Computed values

Calculations on Cl substituting for O (site 2 of 3) in Ba3Ru2O7 [I4/mmm] (3.57% Cl) with DFT (r2SCAN) yield an a-axis lattice constant of 4.057 Å, a lattice constant c of 21.51 Å, a mean dopant–nearest-neighbour distance of 2.416 Å and a change in average atomic volume of 2.518 %.

With DFT (r2SCAN), we obtain for VWMoRu [F-43m] an a-axis lattice constant of 6.156 Å, a density of 12.29 g/cc, an average nearest-neighbor distance of 2.666 Å and a smallest interatomic separation of 2.666 Å.

With DFT (r2SCAN), we obtain for LiYbCu2P2 [No. 164] an a-axis lattice constant of 3.953 Å and a lattice constant c of 6.533 Å.

With DFT (r2SCAN), we obtain for ordered Ba0.5Ca0.5 [No. 166] an a-axis lattice constant of 4.183 Å and a lattice constant c of 20.93 Å.